First-principles data

Task: estimate the SCAN+rVV10 result for a sheet of SbGaTe3 [P21/m] (2 layers).
Answer: CBM depth below vacuum 4.61 eV

Q: What does r²SCAN give for orthorhombic Zn2Cd3SeTe4(010) surface [Imm2, no. 44] (8.8 Å film)?
A: The CBM depth below vacuum is 3.81 eV.